GaAs(110) (clean surface), surface As atom (bonded to 3 Ga, and to Zr of the adsorbate; 0.2 Å below the adsorbate-free surface's top heavy atom; one of 2 alike) beside intact adsorbed ZrCl4, θ = 0.74 nm⁻² by PBEsol ΔSCF on r2SCAN+rVV10 geometries (remark: its lab check passed, but had no case like this) -> arsenic 3d5/2 core-electron binding energy shift (ΔCEBE) from the same level in the substrate -0.11 eV